First-principles data

compound & space group & theory & formation energy [eV/atom] \\
\hline
Na7Co2O6 & C2/c & PBE0 & -1.40 \\
K4Nb2S11 & #29 & optB88-vdW & -1.03 \\